ZnN6 (#5)
functional: r2SCAN+D3(BJ)-ATM
remark: doubtful
effective mass of electrons: 1.44 m_e

LaNaOTe (P4/nmm)
functional: HSE06 hybrid DFT
effective mass of electrons: 1.59 m_e

ScTlSnBr6 (#149)
functional: r2SCAN+rVV10
effective mass of electrons: 2.74 m_e

LiSc2TaO6 (#146)
functional: r2SCAN meta-GGA
remark: doubtful
effective mass of electrons: 3.17 m_e